DFT results

HfO2 (space group Pca21), W on Hf's site, charge 0, spin 1, about C1 symmetry, nucleus: O with 1 W at 2.09 Å and 3 Hf at 2.13 to 2.25 Å, 2.09 Å from the atom with the most spin / HSE (remark: the electron may be partly the host's own) / ¹⁷O principal hyperfine coupling constant (smallest in magnitude) 0.42 MHz / ¹⁷O A-tensor eigenvalue of intermediate magnitude -3.66 MHz / principal component of A(¹⁷O) with the largest absolute value 6.18 MHz / core contribution to the ¹⁷O Fermi contact term 1.37 MHz